Q: What does HSE06 give for trigonal As2In3Sb (P3m1, trigonal)?
A: The calculated HOMO-LUMO energy gap ΔE_HL is 0.128 eV.

Q: What does r2SCAN give for substitutional Al on the Mg site (site 2 of 3) in trigonal Cd3Mg3SeTe5 (P3m1, trigonal) (1 in 9)?
A: The calculated HOMO-LUMO energy gap ΔE_HL is 0.000 eV.

Task: estimate the r2SCAN result for substitutional O in elemental silicon (1 in 54).
Answer: calculated HOMO-LUMO energy gap ΔE_HL 0.000 eV

Task: estimate the PBEsol result for a neutral Zn interstitial in Zn6STe5 (P-4m2) (24-atom cell).
Answer: calculated HOMO-LUMO energy gap ΔE_HL 0.000 eV

Q: What does HSE06@PBE give for substitutional O on the F site (4-fold site) in orthorhombic CdF4Mg (Cmmm, orthorhombic) (under +1.5% of biaxial strain in the (010) plane ({110} on the underlying tetragonal axes), 25% O)?
A: The calculated HOMO-LUMO energy gap ΔE_HL is 3.215 eV, the net μ_spin per cell is 1 Bohr magnetons and the largest local magnetic moment (spin contribution) is 0.521 Bohr magnetons.

Task: estimate the LDA result for triclinic ITe8 (P1, triclinic) (close pair).
Answer: calculated HOMO-LUMO energy gap ΔE_HL 0.000 eV

Task: estimate the LDA result for substitutional Fe on the Ga site in trigonal AlGaNP (P3m1, trigonal) (1 in 9) (remark: doubtful: the moment doesn't fit the electron count, so bands are partly filled on this k-mesh).
Answer: calculated HOMO-LUMO energy gap ΔE_HL 0.000 eV

Task: estimate the r2SCAN+rVV10 result for As substituting for Si (next to 4 Si) in SnGeSi4 (P3m1) (1 in 16).
Answer: calculated HOMO-LUMO energy gap ΔE_HL 0.000 eV

Q: What does PBE give for a neutral P-on-As antisite in Ga4P2AsSb (R3m) (32-atom cell)?
A: The calculated HOMO-LUMO energy gap ΔE_HL is 0.000 eV.

Q: What does HSE06@PBE give for substitutional C on the N site (site 1 of 2) in beta-trigermanium tetranitride (P6_3/m, hexagonal) (1 in 16)?
A: The calculated HOMO-LUMO energy gap ΔE_HL is 1.800 eV, the net μ_spin per cell is 1 Bohr magnetons and the largest local magnetic moment (spin contribution) is 0.244 Bohr magnetons.

Q: What does PBE give for a neutral N vacancy (next to 4 Sn) in GeSn5N8 (F-43m) (28-atom cell)?
A: The calculated HOMO-LUMO energy gap ΔE_HL is 0.000 eV.

Q: What does r2SCAN give for Sr substituting for Ac in AcCl3 (P63/m) (16.7% Sr)?
A: The calculated HOMO-LUMO energy gap ΔE_HL is 0.000 eV.

Q: What does PBE give for substitutional Sb on the Te site in trigonal Pb3Se2Te (P-3m1, trigonal) (under -1.5% of biaxial strain in the (0001) plane ({111} on the underlying cubic axes), 1 in 4)?
A: The calculated HOMO-LUMO energy gap ΔE_HL is 0.000 eV.

Task: estimate the LDA result for a neutral N vacancy (next to 1 Si) in Sn3Si3N8 (P-6) (28-atom cell).
Answer: calculated HOMO-LUMO energy gap ΔE_HL 0.000 eV

Task: estimate the PBEsol result for substitutional Mg on the In site in rhombohedral AsGaInP (R3m, rhombohedral) (1 in 7).
Answer: calculated HOMO-LUMO energy gap ΔE_HL 0.000 eV

Task: estimate the HSEsol result for neutral Zn on the Sn site in tetragonal copper zinc tin sulphide (I-42m, tetragonal) (32-atom cell).
Answer: calculated HOMO-LUMO energy gap ΔE_HL 0.000 eV and largest local magnetic moment (spin contribution) 0.127 Bohr magnetons

Q: What does PBEsol give for substitutional P on the O site in monoclinic Cu2O4Pd (C2/c, monoclinic) (1 in 16)?
A: The calculated HOMO-LUMO energy gap ΔE_HL is 0.000 eV.

Q: What does PBEsol give for substitutional Ag on the Fe site in C11b Al2Fe (11.1% Ag)?
A: The calculated HOMO-LUMO energy gap ΔE_HL is 0.000 eV.

Task: estimate the PBE0 result for substitutional Cu on the Zn site (site 2 of 2) in trigonal Cd3MgO6Zn2 (P3m1, trigonal) (25% Cu) (remark: doubtful: the moment doesn't fit the electron count, so bands are partly filled on this k-mesh).
Answer: calculated HOMO-LUMO energy gap ΔE_HL 0.000 eV, net μ_spin per cell 1.125 Bohr magnetons and largest local magnetic moment (spin contribution) 0.793 Bohr magnetons

Q: What does r2SCAN give for rhombohedral graphite (carbon) (R-3m, rhombohedral)?
A: The calculated HOMO-LUMO energy gap ΔE_HL is 0.000 eV.

Q: What does PBE give for neutral Se on the S site (site 2 of 2) in trigonal S2Se3TeZn6 (P3m1, trigonal) (36-atom cell)?
A: The calculated HOMO-LUMO energy gap ΔE_HL is 0.392 eV.

Task: estimate the PBEsol result for a neutral Sb monovacancy in cubic cobalt triantimonide (Im-3, cubic) (32-atom cell) (remark: doubtful: the moment doesn't fit the electron count, so bands are partly filled on this k-mesh).
Answer: calculated HOMO-LUMO energy gap ΔE_HL 0.000 eV

Task: estimate the HSE06 result for a neutral Al monovacancy (next to 1 As and 3 Bi) in rhombohedral Al3As3BiGa (R3m, rhombohedral) (32-atom cell).
Answer: calculated HOMO-LUMO energy gap ΔE_HL 0.000 eV

Q: What does LDA give for substitutional Si on the Sb site (5-fold site) in orthorhombic diantimony triselenide (12.5% Si)?
A: The calculated HOMO-LUMO energy gap ΔE_HL is 0.000 eV.